First-principles data

- amorphous phase of TiO₂, reaction Ti-O + NH3 → Ti-NH2 + H-O of one molecule with one Ti-O bond, at one 1.79 Å bond picked for a low product, with the attacked Ti bonded to 5 O, and the leaving O to 2 Ti at an angle of 138° to the bond, with the molecule beside it, before it reacts: r2SCAN+rVV10 (remark: a learned potential made the glass; other bonds change too) Bader atomic charge Q of the attacked titanium centre 2.29 e, net Bader charge on the departing O -1.04 e, Bader charge of the nitrogen from the molecule -1.24 e, q_Bader(transferred H) 0.48 e